Computed values

Compound & Space group & System & Method & Remark & Result \\
\hline
hexagonal TiW2NbSe8 & P-6m2, #187 & neutral V(W) defect, 36-atom cell, chemical potentials of the pure elements & MS-B86bl & doubtful: it includes the strain energy of another functional's geometry & energy of formation 4.86 eV \\
rhombohedral GaAl4As2Sb3 & R3m, #160 & Zn(Ga) defect, 14.3% Zn doping & DFT-PBEsol & - & calculated HOMO-LUMO gap 0.000 eV \\
triclinic SiAsS & P-1, #2 & isolated sheet, thickness 1 layer & revTPSS & doubtful: it includes the strain energy of another functional's geometry & E_f -0.34 eV/atom \\
hexagonal Rb2KAs & P6_3/mmc, #194 & - & hybrid DFT (HSE06) & - & atomic volume 41.2 Å^3/atom \\
Sr3Pt7Au2 & C2/m & Ag substituting for Au, 1 in 6 & vdW-DF-cx & doubtful: it includes the strain energy of another functional's geometry & substitutional energy 0.21 eV \\
monoclinic ordered Sc2S2.5Se0.5 & C2/m, #12 & - & DFT-PBEsol & without LO-TO splitting & highest Γ-point phonon frequency 348 cm-1 \\
monoclinic Li2LaYTe4 & P2/m, #10 & neutral Y(Li) defect (site 1 of 2), 32-atom cell, chemical potentials of the pure elements & DFT (r2SCAN) & - & energy of formation -0.30 eV \\
tetragonal Zr4AuGe(101) & P4/mcc, #124 & 8.4 Å thin film & SCAN+rVV10 & doubtful: it includes the strain energy of another functional's geometry & surface formation energy 1.96 J/m2 \\